Simulation summary

TiTaMoCo9 (space group P4mm) by MACE-MPA-0 (machine-learned potential) => formation energy from the elements -0.18 eV/atom
zinc-blende AlP (space group F-43m) by r²SCAN (remark: without LO-TO splitting) => highest-frequency Γ mode without LO–TO splitting 439 cm-1; vs measured: zone-centre TO phonon = 54.5 meV (zincblende)